Calculated properties

| crystal | case | method | remark | result |
|---|---|---|---|---|
| hydroxylated α-Al$_2$O$_3$(0001) (15.3 bridging OH/nm²) | surface O atom (bonded to H and 2 Al, and to Si of the adsorbate; donating 2 H bonds to O; 0.1 Å above the adsorbate-free surface's top heavy atom; one of 2 alike) beside the adsorbed product of the step O-H* + Si2Cl6 → O-Si(SiCl3)Cl2* + HCl (SiCl3 = trichlorosilyl), surface coverage 0.73 nm⁻² | r2SCAN+rVV10 | the product may have lower forms | O–H bond length 0.99 Å; minimum O–Al bond length 1.90 Å; distance from O to its farthest bonded Al neighbor 2.12 Å; interatomic distance of the O-Si bond (substrate to adsorbate) 1.93 Å; shortest donated H···O hydrogen-bond length 2.01 Å |
| AlN(0001) with every outermost Al atom capped, 75% by NH$_2$ and 25% by NH$_3$ | reaction N-H* + Ru(PhEt)(Et-chd) → N-Ru(Et-chd)(PhEt·H)* (Ru(PhEt)(Et-chd) = (1-ethyl-1,4-cyclohexadiene)(ethylbenzene)ruthenium), 1.00 nm² slab cell, gas phase at 10 Pa | transition-state theory on HSE06-D3(BJ)//r2SCAN+rVV10 | r2SCAN+rVV10 missed its lab check on sticking probabilities; a lower path may exist; crowded by its periodic images; includes a surface proton's move; the polar slab has an unscreened field; the product can fall back, so it assumes a further step that takes 1 s; with estimated vibrations | log10 of the net turnover frequency in s⁻¹ at 150 °C, neglecting competing reactions -31.5; log10 of the net turnover frequency in s⁻¹ at 250 °C, neglecting competing reactions -26.6; log10 of the net turnover frequency in s⁻¹ at 350 °C, neglecting competing reactions -24.9; log10 of the net turnover frequency in s⁻¹ at 450 °C, neglecting competing reactions -23.7 |
| gas-phase dissociation TiCl3(NEt2)⁺ → TiCl2(NEt2) + Cl⁺ | - | ωB97M-V//ωB97X-D3(BJ) | not checked against measurements; the ion is at best metastable | ΔE$_{diss}$(0 K) 8.42 eV |
| amorphous 4:1:1 indium-gallium-zinc oxide | O atom (bonded to 2 In and 1 Ga; 3.55 Å from the defect) at an O vacancy (charge +2; the missing O was bonded to 2 In and 1 Ga; nearest metals In at 2.1 Å, In at 2.2 Å, Ga at 2.2 Å, In at 3.2 Å and In at 3.9 Å) | HSE06 on r2SCAN geometries | such values missed their lab check; a learned potential made the glass | oxygen-17 quadrupolar coupling C_Q 5.06 MHz |
| LiF(100) | reaction Li(CO)* + F* → Li vacancy + LiF(CO)(g) at a top Li atom (originally bonded to 5 F), 1.18 nm² cell | rev-vdW-DF2//r2SCAN+rVV10 | not checked against measurements | energy change on desorption of the etch product 3.54 eV |
| HNEt2 adsorbed on bare Si(100), with buckled dimers (p(2×2)) | coverage 0.85 per nm², intact | r2SCAN+rVV10 | - | total Bader charge summed over the adsorbate atoms, net of nuclear charge -0.03 e; E$_{vac}$(after adsorption) − E$_{vac}$(before adsorption) -1.20 eV |
| an isolated pair of neutral Fe and Kr atoms | lowest electronic state found, relative to the separate atoms | scalar-relativistic CCSD(T) | not checked against measurements | E$_{int}$ at R = 0.8 Å 301.9 eV; E$_{int}$ at R = 0.9 Å 181.0 eV; E$_{int}$ at R = 1 Å 114.0 eV; E$_{int}$ at R = 1.1 Å 73.07 eV; E$_{int}$ at R = 1.2 Å 48.01 eV; E$_{int}$ at R = 1.3 Å 31.91 eV |
| gaseous S(O)H⁺ | cation of: hydridooxosulfur | ωB97M-V//ωB97X-D3(BJ) | - | 2S+1 (ground state) 1 |
| a free-standing (011) film of 6 cation layers cut from polar orthorhombic (Pca21) ZrO2 | polar axis c, with 1 × (F⁻ added on the positive face and O replaced by F on the negative face) per 38 Å² cell | r2SCAN+rVV10 | not checked against measurements | γ$_{surf}$ (mean of both faces, relative to the crystal and free HF and H2O at 0 K) 1.12 J/m²; energy above the monoclinic bulk (space group P21/c), with HF and H$_2$O referenced to the free molecules at 0 K 477.3 meV per cation; bulk energy of the parent phase with respect to monoclinic P21/c bulk 34.8 meV per cation; ΔE$_{vac}$ (P+ surface minus P− surface) 1.86 eV |
| amorphous InGaZnO$_4$ cooled from the melt at 3 K/ps | Ga atom (bonded to 5 O at 1.85 to 2.04 Å), quenched, defect-free, sample ID 5 | LAK on r2SCAN geometries | such values missed their lab check; a learned potential made the glass | NQCC C_Q for Ga-71 10.9 MHz |
| gaseous AsH2(OiPr) | name: isopropoxyarsine | ωB97X-D3(BJ) | - | zero point energy (ZPE) 3.132 eV |
| amorphous SiO2 with 4.1 OH per nm² | tricarbonyl(trimethylenemethane)ruthenium adsorbed on a full inhibitor layer of CF3COOH (bound by CF3COOH + OH* → C2O2F3* + H2O; 3.4 per nm²), less one molecule per cell,, 1.45 nm² cell | transition-state theory on rev-vdW-DF2//r2SCAN+rVV10 | not checked against measurements; one patch of a glass that a learned potential made; the slab has a lower form; with estimated vibrations | log10 k$_{des}$ (k$_{des}$ in s⁻¹) for desorption of the intact molecule at 150 °C 12.5 |
| isolated W adatom on W(110) with 0.25 ML of Pt substituted into the surface layer | - | transition-state theory on r2SCAN+rVV10 | not checked against measurements; the added element's arrangement is assumed | hopping rate per path in the easiest direction at 25 °C 8.8e-12 s⁻¹; hopping rate per path in the easiest direction at 100 °C 4.5e-07 s⁻¹; hopping rate per path in the easiest direction at 250 °C 0.11 s⁻¹; hopping rate per path in the easiest direction at 400 °C 99 s⁻¹ |
| La,Ge-codoped polar orthorhombic (Pca2_1) Hf$_{0.5}$Zr$_{0.5}$O$_2$ with La on 12.5% and Ge on 6.25% of the cation sites and compensating vacancies on 3.12% of the O sites | stress-free, Hf$_{13}$Zr$_{13}$La$_4$Ge$_2$O$_{62}$ SQS supercell, one configuration | DFT (LDA) | not checked against measurements; the polar phase is strongly distorted | Hill average of the bulk modulus, K$_H$ 189 GPa; Hill shear modulus, G$_H$ 71 GPa |
| amorphous In-Ga-Zn oxide (In:Ga:Zn = 1:3:2) | O atom (neighbours Ga at 1.87 Å (which has 4 O), Zn at 1.99 Å (5 O), In at 2.13 Å (4 O); 5.29 Å from the defect) at an O vacancy (charge +1; the missing O was bonded to 2 Ga and 1 Zn; nearest metals Zn at 2.0 Å, Ga at 2.3 Å, Ga at 2.4 Å, Ga at 3.0 Å and In at 3.4 Å) | DFT-r2SCAN | not checked against measurements; a learned potential made the glass; this form is never the stable one in HSE06 | A$_{iso}$(¹⁷O) -98.0 MHz; ¹⁷O hyperfine coupling A$_{xx}$ (smallest-magnitude principal value) -80.0 MHz; ¹⁷O hyperfine principal value (intermediate in magnitude) -81.0 MHz; largest-magnitude principal value of the ¹⁷O hyperfine tensor -134 MHz |
| CH3NH2 adsorbed on Al/Rh-terminated RhAl(110) | - | rev-vdW-DF2 | - | shortest N-Al distance (adsorbate N, surface Al) 2.08 Å; r(C–H) within the adsorbate 1.10 Å; r(C–N) within the adsorbate 1.49 Å; r(N–H) within the adsorbate 1.03 Å |